First-principles data

[HSE03] Ba2PbTi3O9 (barium lead titanium oxide) in #156 (remark: doubtful: it includes the strain energy of another functional's geometry): energy of mixing from BaTiO3 and PbTiO3 in the R3m structure = 3.245 meV/atom
[PET-OMat-S+D3(BJ) (machine-learned potential)] BaPbTi2O6 in R3m (remark: doubtful: the cell and its end members may not have kept one structure): energy of mixing from BaTiO3 and PbTiO3 in the R3m structure = 0.808 meV/atom